vdW-DF2 gives VWGe4 (C2/m, no. 12) (-1.6% biaxial strain in the (100) plane) a density of states within about 0.2 eV of the Fermi level of 0.481 states/eV per atom, an energy relative to the unstrained cell of 6.926 meV/atom and a mean in-plane stress, positive in tension of -4.098 GPa.
HSE06 gives CaGaAsO (P63mc, no. 186) (+1.5% shear strain between [0001] and [1-100]) a computed smallest direct gap of 2.486 eV, a hole mass (harmonic mean over directions) of 0.229 m_e, an energy relative to the unstrained cell of 0.408 meV/atom and a shear stress of 0.455 GPa.
rev-vdW-DF2 gives NbWS4 (R3m) an energy of formation of -1.1 eV per atom.
r²SCAN predicts that InGaCrAlO6 (R3, no. 146) (spins 120° spiral) has a net moment of 0.0 μB per atom.
HSE06+D3 gives GeClF3 (Cmc21, no. 36) (at 4 GPa) (remark: without LO-TO splitting) a top optical phonon of 762 cm⁻¹.
PBEsol gives Zn2MoO5 (C2, no. 5) a volume of 12 Å³ per atom.
PBEsol predicts that B1 zirconium(III) nitride (+1.5% shear strain between [001] and [110]) has a density of states within about 0.2 eV of the Fermi level of 0.324 states/eV per atom, a mean Fermi velocity of 10.32 10⁵ m/s, an energy relative to the unstrained cell of 0.833 meV/atom and a shear stress of 1.627 GPa.
GW (G0W0@HSE06) gives Na2La2SbCl5 (I4/mmm, no. 139) a computed band gap of 0.9 eV.
vdW-DF3-opt1 predicts that Cu2CdSiS3Se (Cm) has an energy of formation of -0.5 eV per atom.
PBEsol gives Cs4TaNb3N8 (P-4, no. 81) an energy of formation of -0.9 eV per atom.
r²SCAN gives WMoC (Pca21, no. 29) (+1.6% uniaxial strain along [001], other dimensions held) a mean distance to the nearest neighbour of 2.112 Å, a shortest distance from C to its first shell of neighbours of 2.109 Å and a longest distance from C to its first shell of neighbours of 2.141 Å.
PBEsol+DMFT predicts that SrCaCo4C4 (I422, no. 97) has a largest lasting moment of a d shell in the paramagnet of 0.114 μB, a largest instantaneous moment of a d shell of 1.367 μB and a mass enhancement of the quasiparticles of 1.196.
rVV10 gives IrCo3Ni (Imm2) (-1% biaxial strain in the (010) plane) a volume of 12 Å³ per atom.
MACE-MPA-0 (machine-learned potential) gives WTa5Ti2 (P-4m2, no. 115) a bulk modulus of 161 GPa.
LDA predicts that RuCoSi (P4/nmm, no. 129) (remark: doubtful) has an energy of formation of -0.4 eV per atom.
r²SCAN predicts that Gd2Au2In (P4/mbm, no. 127) has a net moment of 3.0 μB per atom.